First-principles data

Within ωB97X-D3(BJ), the reactant-side complex (gas-phase protolysis, WO2(NH2)Cl + NH3 → WO2(NH2)2 + HCl) (multiplicity = 1) is found to have a tungsten–chlorine distance for the bond that the reaction cleaves of 2.36 Å, a Mayer bond order of the reaction's scissile W–Cl bond of 0.91, a hydrogen–nitrogen distance for the bond that the reaction cleaves of 1.02 Å, a Mayer bond order of the reaction's scissile H–N bond of 0.97, a r(W–N) for the bond made in the reaction of 2.33 Å and a tungsten-nitrogen bond order from Mayer analysis for the bond that the reaction forms of 0.39. Within ωB97X-D3(BJ), the product complex of the vapor-phase ligand redistribution WO2(CH3)Cl + Al(CH3)3 → WO2(CH3)2 + Al(CH3)2Cl (multiplicity = 1) is found to have a tungsten–chlorine distance for the bond that the reaction cleaves of 2.67 Å, a Mayer bond order of the reaction's scissile W–Cl bond of 0.43, an aluminum–carbon distance for the bond that the reaction cleaves of 4.09 Å, a Mayer bond order of the reaction's scissile Al–C bond of 0.00, a r(W–C) for the bond made in the reaction of 2.10 Å and a tungsten-carbon bond order from Mayer analysis for the bond that the reaction forms of 1.12. the transition state of the gas-phase ligand metathesis of W(CH3)3Cl3 with Al(CH3)3 yielding W(CH3)4Cl2 and Al(CH3)2Cl (reaction path with spin multiplicity 1) was studied in ωB97X-D3(BJ), where its breaking W–Cl bond length equals 2.46 Å, its W-Cl Mayer bond order (breaking bond) equals 0.67, its breaking Al–C bond length equals 1.99 Å, its Al-C Mayer bond order (breaking bond) equals 0.89, its length of the forming W–C bond equals 3.23 Å and its Mayer bond order of the incipient W···C bond equals 0.20.